CdHg2ZnS4 (Amm2) | Stillinger-Weber (force field) | G_VRH 27.25 GPa | Young's modulus (Voigt–Reuss–Hill average) 71.97 GPa | maximum zone-centre vibrational frequency of the computational cell 416.9 cm-1 | excess enthalpy over a mechanical mixture of Amm2 Cd3ZnS4 and Amm2 Hg3ZnS4 -0.777 meV atom⁻¹ | ν_H 0.321 | aggregate compressional wave velocity V_P 4.078 km s⁻¹
ordered Ga0.6Al0.4P (R3m, rhombohedral), (11-20) face, 3.9 Å thin film | PBE+D3 (remark: doubtful: it includes the strain energy of another functional's geometry) | surface energy per unit area 0.83 J/m^2
HgZn5S3Se3 (P3m1, trigonal), point defect Al_Zn (site 5 of 5), with 20% aluminum | DFT (PBE) (remark: doubtful) | net spin magnetic moment per cell 0.016 Bohr magnetons | maximum spin magnetic moment on a single atom 0.002 Bohr magnetons
InGaN2 (R3m), Zn substituting for In, 1 in 7 | r2SCAN meta-GGA | cell length a 3.326 angstrom | c 16.55 angstrom | average distance from the dopant site to its 4 nearest neighbors 2.013 angstrom | ΔV_atom/V_atom -2.222 %
ordered Hf0.25Zr0.75O2 (Immm, orthorhombic), (010) face, 10.4 Å thin film | PET-OMAD-S (machine-learned potential) | surface energy per unit area 1.18 J/m^2
FeCoSi4 (R-3m, rhombohedral), (11-20) face, 3.8 Å thin film | DFT (PBE) (remark: doubtful) | average nearest-neighbor distance ⟨d_NN⟩ 2.286 angstrom | z_max − z_min of the slab's atomic positions 2.079 angstrom | shortest interatomic contact 2.277 angstrom
CrBr3 (R-3, rhombohedral), 2D sheet, 2-layer stack | r2SCAN meta-GGA | electron affinity (EA) 4.86 eV
ordered Mg0.5Cd0.5Se (P3m1, trigonal), point defect P_Se (next to 1 Cd and 3 Mg), with 12.5% phosphorus | DFT (PBE) | cell length a 4.309 angstrom | c 6.998 angstrom | average distance from the dopant site to its 4 nearest neighbors 2.538 angstrom | ΔV_atom/V_atom -0.945 %
15R-ZnS (R3m, rhombohedral), (11-20) face, 3.8 Å thin film | DFT (PBEsol) | ionization potential 6.14 eV [experimental value: ZnS (phase not stated): ionisation energy 7.5 eV (photothreshold)]
Sr2ZrTiO6 (I4/m), (100) surface, 11.2 Å film | DFT (PBEsol) | average nearest-neighbor distance ⟨d_NN⟩ 2.042 angstrom | z_max − z_min of the slab's atomic positions 10.39 angstrom | shortest interatomic contact 1.763 angstrom
Sc3GaO6 (R3, rhombohedral) | DFT (PBEsol) | excess enthalpy over a mechanical mixture of R-3c Sc2O3 and R-3c Ga2O3 24.25 meV atom⁻¹
SiC (I-4m2, tetragonal), neutral point defect v_Si, 32-atom supercell at +1% (001) epitaxial strain | DFT (PBE) | net spin magnetic moment per cell 2 Bohr magnetons | maximum spin magnetic moment on a single atom 0.239 Bohr magnetons